Simulation summary

Task: estimate the DFT-HSE06 result for V(O) in ferroelectric orthorhombic HfO₂ (4-coordinate O site, mean O–Hf bond length 2.18 Å, spin-only moments 1 μB (charge +1) and 0 μB (charge 0), charge +1 in a higher-lying local minimum).
Answer: mass-weighted displacement ΔQ between the charge states (+1/0) 3.20 amu^½ Å and largest displacement of an atom between the charge states (+1/0) 0.11 Å